Computed values

formula & symmetry & functional & density of states N(E) averaged over approximately E$_F$ ± 0.2 eV [states/eV per atom] \\
\hline
HfGeN2 & P4/nmm & TPSS & 0.177 \\